Calculated properties

| formula | symmetry | case | functional | remark | result |
|---|---|---|---|---|---|
| atomic Si adsorbed on Si-terminated tetragonal WSi2(112) precovered with 14.5 Si per nm² | - | 1.24 nm² cell | RPBE//rev-vdW-DF2 | the same calculation in rev-vdW-DF2 missed its lab check on clean surfaces; the search may have missed a lower arrangement of the layer | reaction energy of formation from gaseous SiH4 and gaseous H2 0.07 eV; adsorption energy difference from the bare surface (positive if weaker) 0.02 eV |
| theta-Al2O3 | C2/m | N on O's site, on the O site with 3 Al neighbours at a mean 1.79 Å, net spin 0 μB at charge +1 and 1 μB at charge 0 | DFT-r2SCAN | such barriers missed their lab check, and real ones can be far lower | classical hole capture barrier at charge 0 from the configuration coordinate diagram 0.42 eV |
| α-cristobalite SiO2(101) surface with 4.9 single silanol groups per nm² | - | band of the symmetric C-H stretch of CH3 bonded to C (2 modes per cell) at the reacting site after the step O-HfCl3* + iPrOH → O-HfCl2(OiPr)* + HCl (earlier: HfCl4 binds at O-H and loses Cl as HCl), 1.6 nm² cell | DFT-PBEsol | not checked against measurements; another conformer than in r2SCAN+rVV10; the product may have lower forms | infrared band strength per cell for out-of-plane polarisation 1.9 km/mol |
| uncoated MgO(100) substrate | - | ordered monolayer of the thiol C8H18S (R-SH → RS* + H*, R = octyl, H* on a surface anion), 3.79 molecules per nm², 1 per cell | rev-vdW-DF2 | this kind of calculation missed its lab check; such tilts were far too large; protons moved, so the layer isn't quite the equation's product | angle between the chain axis and the surface normal 48 ° |
| gold dialuminide | Fm-3m | P hopping between interstitial positions, at rest P takes a site of Au and pushes that atom out, under 1 bar each of PH3 and H2, as if the solution stayed dilute and no compound formed | r²SCAN+rVV10 + harmonic transition-state theory on rescaled r²SCAN geometries and vibrations | not checked against measurements; the lowest interstitial has a host atom off its site, which may take a high barrier to reach; in the undisturbed crystal it would dissolve less, bind to vacancies more strongly and perhaps move faster; reaching this path from the most stable site may cost more | log₁₀ of the permeability Φ (atoms m⁻¹ s⁻¹) at 100 °C -11.3; log₁₀ of the permeability Φ (atoms m⁻¹ s⁻¹) at 400 °C 4.4; log₁₀ of the permeability Φ (atoms m⁻¹ s⁻¹) at 800 °C 11.8 |
| β-Si3N4(0001) with 6.0 F and 6.0 NH per nm² | - | etch step (*N)2SiF2 + COF2(g) → (*N)SiF3 + *N(COF) (COF2 breaking the Si-N back bond; once the site has reacted with 1 HF; the site also has a dative bond to *NH2), 1.50 nm² cell | transition-state theory on r²SCAN+rVV10 | this method missed its lab check on barriers | log base 10 of the number of barrier crossings per second per open site from the gas at 25 °C and 1 Torr -17.6; log base 10 of the number of barrier crossings per second per open site from the gas at 250 °C and 1 Torr -10.1; log base 10 of the number of barrier crossings per second per open site from the gas at 600 °C and 1 Torr -5.9; log10 of the forward rate constant (s⁻¹) at 25 °C, starting from the adsorbed reactant -11.4; log10 of the forward rate constant (s⁻¹) at 250 °C, starting from the adsorbed reactant -2.1; log10 of the forward rate constant (s⁻¹) at 600 °C, starting from the adsorbed reactant 2.8 |
| monoclinic HfO2 | P21/c | Ti on Hf's site next to Y on Hf's site, charge -1 | DFT-r2SCAN | such values missed their lab check | initial-state O 1s core-level binding-energy shift relative to the perfect crystal (single atom 3.0 Å from the defect center, highest value among 3 inequivalent sites at that distance) -0.31 eV; O 1s XPS binding energy shift from the pristine host (initial-state approximation, one atom 3.1 Å away from the defect center) -0.54 eV; O 1s XPS binding energy shift from the pristine host (initial-state approximation, one atom 3.2 Å away from the defect center) -0.17 eV; O 1s XPS binding energy shift from the pristine host (initial-state approximation, one atom 3.6 Å away from the defect center) -0.15 eV; O 1s XPS binding energy shift from the pristine host (initial-state approximation, one atom 3.8 Å away from the defect center) -0.38 eV; initial-state ΔEB(O 1s), defective minus perfect crystal, for a single atom 4.1 Å from the defect centre (lower signed value of 2 site types there) -0.42 eV |
| monoclinic gallia | - | substitutional Na impurity at the Ga site, octahedral Ga site, charge -2 | r²SCAN + T-matrix | not checked against measurements; the defect's scattering is probably a little low; a charged defect's resonance can depend on the cell's size | lowest resonant phonon-scattering frequency, sharp or broad, from the scattering phase shifts 5.3 THz |
| reaction Cu(iPr-amd)* → Cu* + iPr-amd* on Al/Cu-terminated θ-CuAl2(101) | - | iPr-amd: N,N'-diisopropylacetamidinate | harmonic transition-state theory on rev-vdW-DF2 | this method missed its lab check on barriers; the saddle has no imaginary mode on a rigid slab | log₁₀ of the forward rate constant kf (s⁻¹) at 200 °C 7.9; log₁₀ of the forward rate constant kf (s⁻¹) at 300 °C 8.7; log₁₀ of the forward rate constant kf (s⁻¹) at 400 °C 9.3; log10 of the site-normalized backward rate constant in s⁻¹ at unit coverages, 300 °C 7.4; log10 of the fraction of gas-phase collisions with the surface that lead to reaction at 300 °C 0.0 |
| magnesium aluminium oxide spinel | Fd-3m | substitutional Cd impurity at the Mg site | r²SCAN with HSE06 band edges + a polaron self-interaction correction | may be too deep; the host's gap may be too narrow | donor level (+/0) above Ev 0.88 eV; donor level (+/0) below Ec 6.30 eV |
| the gas-phase dissociative electron attachment e⁻ + SeH(NiPr2) → SeH⁻ + NiPr2 | - | - | r²SCAN-D4//ωB97X-D3(BJ) | not checked against measurements | Eth (thermochemical, 0 K) -0.40 eV |
| In2O3 in the amorphous state | - | O atom (bonded to 4 In; 2.56 Å from the defect) at interstitial H (charge -1; as H on metal; nearest metals In at 2.0 Å, In at 2.1 Å, In at 2.4 Å, In at 2.8 Å and In at 3.3 Å) | HSE06 on r²SCAN geometries | such values missed their lab check; a learned potential made the glass; usually not the lowest form at this charge | ¹⁷O quadrupole coupling constant (C_Q) 2.33 MHz |
| breaking of the Hf-O bond in a cluster model of HfO2, Hf(OH)3-OHf(OH)3, on reaction with H3PO4 in the aqueous phase | - | no further explicit waters, etchant at 1 mol/L, a path on which the metal first binds the new group | PBE0-D3(BJ)/SMD//B3LYP-D4 | this method missed its lab check; the metal has fewer neighbors than in many solids, so may react far more easily than its film; the metal may hold too few waters; ωB97M-V's barriers on metals are below measured ones; forms with a further bridge, which can be much lower, were left out | ΔG‡(25 °C, largest rise from reactants or any earlier minimum, incl. off-path) 60.2 kJ/mol; log10 k (Eyring, per bond, k in s⁻¹, 25 °C, 1 M etchant) 2.3 |
| breaking of the Ga-O bond in a cluster model of Ga2O3, GaF2(H2O)-OGa(OH)2(H2O), on reaction with HF in the aqueous phase | - | 3 further explicit waters, etchant at 1 mol/L, a path on which the metal first binds the new group | ωB97M-V/SMD//B3LYP-D4 | this method missed its lab check; includes the metal's uptake of water; the metal may hold too few waters; forms with a further bridge, which can be much lower, were left out | E_elec(RC) rel. to isolated reactants -119.9 kJ/mol; electronic energy ΔE of transition state 1 (hydrogen transfer and Ga–F bond formation) referenced to the free reactants -80.3 kJ/mol; Eel(intermediate) − Eel(separated reactants) with the bond intact and a new non-H2O ligand on the metal -133.2 kJ/mol |
| polar orthorhombic (Pca21) ZrO2 with Al on 6.25% of the cation sites and Ta on 6.25% of the cation sites | - | (001) film at -2% biaxial strain, one quasi-random Zr28Al2Ta2O64 cell, uniform polarization reversal through the tetragonal structure | r²SCAN+rVV10 | not checked against measurements | polarization reversal barrier 40.6 meV per formula unit; reaction energy of polarization switching, E_final − E_initial, without dopant rearrangement 2.1 meV per formula unit; ½ΔP on switching, c-axis component 56.5 μC/cm2 |
| the gas-phase abstraction Pt(MeCp)(CH3)3 + O → Pt(cyclo[C(CH2)CHCHCHCH])(CH3)3 + OH | - | - | PBE0-D3(BJ)//ωB97X-D3(BJ) | the same calculation in ωB97M-V missed its lab check on activation energies | enthalpy of activation at 298 K (triplet pathway, from separated reactants) -13.3 kJ/mol |
| adsorbate-free TiN(100) | - | band of the antisymmetric Ti-N stretch of N bonded to Hf and five Ti (one mode per cell) at the reacting site after the step HfCl4 → HfCl3* + Cl*, 1.2 nm² cell | r²SCAN+rVV10 | the product may have lower forms | average bond length for the stretching mode 2.222 Å; Cartesian IFC between the bonded atoms in the bond direction 2.2 eV/Å² |
| amorphous InZnO_x (In/Zn = 1/3) | - | Zn atom (bonded to 4 O at 1.89 to 2.08 Å) (the higher in coupling of 2 such), defect-free, quenched sample 6 | DFT-r2SCAN | such values missed their lab check; a learned potential made the glass; the sign means little, as η is near 1 | QCC C_Q for Zn-67 -18.2 MHz; asymmetry ηQ of the quadrupole coupling tensor 0.93 |
| gallium monophosphide | F-43m | substitutional As on the Ga site at the Ga core of a Lomer dislocation, Burgers vector 1/2⟨110⟩, line along ⟨110⟩, glide plane (001), core structure: 5/7 ring, one defect per 15.4 Å of line | HSE06 on r²SCAN geometries | the same calculation in r2SCAN missed its lab check in Si; includes the potential of a charged line, which depends on the cell; the crystal between the cell's cores is strongly sheared | defect–dislocation interaction energy, attraction counted as positive, Fermi energy 0.5 eV above the valence band edge 2.53 eV; defect–dislocation interaction energy, attraction counted as positive, Fermi energy 1.59 eV above the valence band edge 1.76 eV |
| trigermanium tetranitride | P63/m | β-Si3N4-type structure, in shear on (0001) along [-12-10], other stresses relaxed | DFT-r2SCAN | - | relative volume change at 1.4% shear strain 0.0 %; relative volume change at 3.5% shear strain 0.0 %; relative volume change at 7% shear strain -0.2 %; relative volume change at 10.5% shear strain -0.4 %; relative volume change at 14% shear strain -0.7 %; relative volume change at 17.5% shear strain -1.2 % |
| Cl on O's site in amorphous In-Ga-Zn oxide (In:Ga:Zn = 4:2:3) | - | mean over sites | DFT-HSE06 | a learned potential made the glass; not checked against measurements; some of the neutral vacancies are shallow in r2SCAN, and may ionise in a larger cell | Fermi level, counted upwards from the conduction band minimum, at which the ion takes two electrons and parts into a neutral O vacancy and a distant ion (charge +1) 0.53 eV |
| RuH2(PF3)(ads) → RuH2(ads) + PF3(ads) on mixed-terminated (Al/Ru) RuAl(110) | - | - | harmonic transition-state theory on r²SCAN+rVV10//rev-vdW-DF2 | the same calculation in rev-vdW-DF2 missed its lab check on barriers; the energy of spin polarization is rev-vdW-DF2's; the saddle has no imaginary mode on a rigid slab; the slab's lower magnetic state isn't used | log10 of the site-normalized backward rate constant in s⁻¹ at unit coverages, 300 °C 11.4 |
| H-terminated Ge(001)-(2×1) | - | reaction GeH3SiH3(g) + H* → SiH3* + GeH4(g) (exchange with a surface group; the molecule's Si atom gives one of its own H atoms to the leaving group, and takes the surface's) at a surface Ge atom, 2.56 nm² cell | r²SCAN+rVV10 | not checked against measurements; a higher saddle may lie on the way; a lower path may exist | transition-state energy relative to the adsorbed state 2.48 eV; TS energy vs. separated reactants 2.10 eV; reverse reaction barrier relative to the adsorbed product state 2.56 eV; maximum uphill energy along the full pathway through desorption, from any state to any later one 2.48 eV |
| metallic silver | Fm-3m | Ta solute substituting for Ag at the edge dislocation with Burgers vector 1/2⟨110⟩, Burgers vector 1/2⟨110⟩, line along ⟨112⟩, glide plane (111), one defect per 9.9 Å of line | RPBE on PBEsol geometries | the same calculation in r2SCAN missed its lab check; only the best place tried, as it's hardly bound or is repelled | segregation energy to the dislocation, sign chosen so that positive means attraction -0.01 eV |